First-principles data

We ran r2SCAN on an O atom (bonded to 1 In, 1 Ga and 2 Zn; 2.82 Å from the defect) at an O vacancy holding one H (charge +1; as H on metal; the missing O was bonded to 2 In, 1 Ga and 1 Zn; nearest metals In at 2.0 Å, Zn at 2.1 Å, Ga at 2.2 Å, In at 2.8 Å and Zn at 3.2 Å) in amorphous InGaZnO4 (remark: not checked against measurements; a learned potential made the glass; without the cell's charged background, about 0.2 eV higher per unit of positive charge; with the core hole its sign may differ) and found that its initial-state contribution to the O 1s binding energy shift from the average over O atoms in the defect-free film is 0.15 eV and its initial-state contribution to the O 1s binding energy shift, referenced to the same atom with no defect present is 0.14 eV.